Simulation summary

ordered MoTe0.5S0.5Se (space group R3m) ((1+1) SL) was studied in DFT-LDA (remark: doubtful: it includes the strain energy of another functional's geometry), where its energy of formation equals -0.66 eV/atom.